[PBEsol] CuBiOTe (space group P4/nmm), Mn substituting for Cu, 1 in 8: N(E) within ~0.4 eV of E_F = 0.165 states/eV per atom, spin polarization near E_F = -22.00 %, net magnetic moment of the simulation cell (spin only) = 4.559 Bohr magnetons, largest local spin magnetic moment μ_spin = 3.793 Bohr magnetons
[PET-MAD-S 1.6 (machine-learned potential)] WMoS2Te2 (space group Pm), sheet, 1 layer (remark: doubtful: it includes the strain energy of another functional's geometry): E_f = -0.58 eV atom⁻¹